Within r²SCAN, Pt on the Sn site (Pt_Sn) in orthorhombic SnPd2 [Pnma, orthorhombic] (1-in-8 replacement) is found to have a cell parameter a of 5.678 Å, a unit cell dimension b of 4.231 Å, a unit cell dimension c of 8.261 Å, an average nearest-neighbor distance at the 10-coordinate dopant site of 2.817 Å and an atomic volume change ΔΩ/Ω_0 of -1.605 %.